Calculations on a surface O atom (bonded to Si, and to Hf of the adsorbate; 0.1 Å above the adsorbate-free surface's top heavy atom) beside the adsorbed product of the step O-Hf(MeCp)2(OMe)* + H2O + H2O → O-Hf(MeCp)2(OH)* + MeOH + H2O (earlier: Hf(MeCp)2Me(OMe) binds at O-H and loses Me as CH4) on α-cristobalite SiO2(101) surface with 4.9 single silanol groups per nm² (coverage = 0.61/nm2) with r2SCAN+rVV10 (remark: the product may have lower forms) yield an oxygen–silicon bond length of 1.60 angstrom and an O–Hf bond length to the adsorbate of 1.98 angstrom.